r²SCAN run on Ag₄Al₃GaS₈ in C2, monoclinic finished: electron effective mass m* = 0.23 mₑ
PBEsol run on CuNbO3 in P-1 finished: elastic Debye temperature θ_D = 330.6 K
r²SCAN run on YB in Cmcm, (100) surface, 3.5 Å film finished: mean distance to the closest neighbouring atom = 2.103 Å, distance between the top and bottom atomic planes of the slab = 2.563 Å, smallest interatomic separation = 1.675 Å
HSE06 run on CaMg₁₄Zr in P6̄m2, hexagonal, neutral Mg-site vacancy (V(Mg)) (next to 1 Ca, 10 Mg and 1 Zr), cell size N_atoms = 32 (remark: doubtful) finished: electronic density of states near the Fermi level (within about 0.4 eV) = 0.433 states/eV per atom